Simulation summary

| formula | symmetry | system | functional | remark | result | experiment |
|---|---|---|---|---|---|---|
| hexagonal SiSn | P-6m2 | - | PET-OMAD-S (machine-learned potential) | - | C44 26.12 GPa; νH 0.278; HV (empirical estimate) 4.487 GPa; longitudinal acoustic velocity (polycrystalline average) 4.615 km/s; transverse acoustic velocity vT in polycrystalline form 2.558 km/s; Debye temperature (elastic) 283.4 K | - |
| tetragonal ScAlN2 | P4/mmm | - | PBE | - | mh* (harmonic average over directions) 0.287 mₑ | - |
| β-Sn | I41/amd | +2.4% biaxial strain in the (001) plane | r2SCAN | without LO-TO splitting | highest phonon wavenumber at q = 0 (without LO–TO splitting) 111 1/cm | Sn (β-Sn, I41/amd): highest zone-centre phonon = 126.6 cm⁻¹ (Γ5 mode, zero-pressure value of fit to pressure data, Raman spectroscopy) |
| diamond (carbon) | - | +2% biaxial strain in the (001) plane | GLLB-SC | - | effective mass of electrons 0.39 mₑ | unstrained C (diamond, Fd-3m): electron mass = 0.386 m_e (single crystal, conductivity, time-resolved cyclotron resonance) |